DFT results

[CHGNet 0.3.0 (machine-learned potential)] TaW2N3 (P-6m2), +2% uniaxial strain along [0001], other dimensions held: strain energy = 7.926 meV per atom, axial stress under uniaxial loading (tensile positive) = 10.95 GPa
[GFN1-xTB (tight binding)] SnPbSi6 (R3m), -0.5% biaxial strain in the (0001) plane: strain energy = 0.458 meV per atom, average in-plane stress (tensile positive) = -0.634 GPa
[LDA] NaCl-type SnSe, ε_biax = +0.75% in the (001) plane: strain energy = 0.868 meV per atom, average in-plane stress (tensile positive) = 1.172 GPa
[MACE-MPA-0 (machine-learned potential)] cubic K₃CoF₆ (Fm3̄m), ε_biax = +4.5% in the (001) plane: strain energy = 10.79 meV per atom, average in-plane stress (tensile positive) = 1.706 GPa
[GFN1-xTB (tight binding)] B3 AlAs, ε_biax = -1.5% in the (001) plane: strain energy = 2.450 meV per atom, average in-plane stress (tensile positive) = -1.253 GPa
[PET-OMat-S (machine-learned potential)] monoclinic YNbO₄ (P2₁), ε_biax = -3% in the (001) plane: strain energy = 21.77 meV per atom, average in-plane stress (tensile positive) = -9.586 GPa
[r²SCAN] orthorhombic Zn₂SSe (Pmn2₁), (010) in-plane biaxial strain of +1.6%, no out-of-plane cell relaxation: strain energy = 5.449 meV per atom, average in-plane stress (tensile positive) = 2.494 GPa
[Tersoff (force field)] 19H-SiC, ε_biax = +3% in the (0001) plane: strain energy = 32.34 meV per atom, average in-plane stress (tensile positive) = 15.77 GPa
[PBEsol+D3] trigonal In₅AlN₆ (P3m1), ε_biax = +0.75% in the (0001) plane: strain energy = 1.211 meV per atom, average in-plane stress (tensile positive) = 1.782 GPa
[LDA] tetragonal MgZnO₂ (P4/mmm), (001) in-plane biaxial strain of +1.5%, no out-of-plane cell relaxation: strain energy = 5.257 meV per atom, average in-plane stress (tensile positive) = 5.704 GPa
[PET-OMAD-S (machine-learned potential)] orthorhombic NbMo (Cmmm), +1.5% shear, axes [010] and [100]: strain energy = 0.482 meV per atom, shear component of the stress tensor = 0.614 GPa
[SevenNet-0 (machine-learned potential)] pre-perovskite PbTiO3 (I4/m), -1% biaxial strain in the (110) plane: strain energy = 1.273 meV per atom, average in-plane stress (tensile positive) = -1.355 GPa